Calculated properties

A surface In atom (bonded to 4 O, and to Cl of the adsorbate; 1.2 Å below the adsorbate-free surface's top heavy atom) beside intact adsorbed MoO2Cl2 on bare amorphous InGaZnO4 (coverage 0.86 per nm²) was studied in r²SCAN ΔSCF on r²SCAN+rVV10 geometries (remark: its lab check passed, but had no case like this; one small patch, and a learned potential made the glass; partly dissociated, with a bond stretched by over 18%; at best metastable, as a reacted form is lower), where its core-level In 3d5/2 binding-energy shift (relative to the substrate's own line) equals 0.44 eV, its initial-state part of the In 3d5/2 shift (relative to the substrate's own line) equals 0.38 eV and its final-state (screening) part of the In 3d5/2 shift (relative to the substrate's own line) equals 0.06 eV.